Calculated properties

According to r2SCAN+rVV10, Ra3BaGe2 in #11 has a density ρ of 6.48 g cm⁻³, an energy relative to competing phases of 10 meV atom⁻¹ and a crystal binding energy relative to isolated atoms of 3.09 eV atom⁻¹.
According to r2SCAN, GdAu2In7 in #139 has a density ρ of 9.33 g cm⁻³, an energy relative to competing phases of 28 meV atom⁻¹, a crystal binding energy relative to isolated atoms of 3.14 eV atom⁻¹ and a Fermi-level density of states of 0.37 per eV per atom.
According to r2SCAN+U+rVV10, Na2MoCl4 in #123 has a density ρ of 2.78 g cm⁻³ and an energy relative to competing phases of 139 meV atom⁻¹.
At the r2SCAN level, K2C2 in #142 shows a density ρ of 1.61 g cm⁻³, an energy relative to competing phases of 164 meV atom⁻¹ and a crystal binding energy relative to isolated atoms of 4.10 eV atom⁻¹. Experiment gives it a density of 1.62 g/cm³ (X-ray).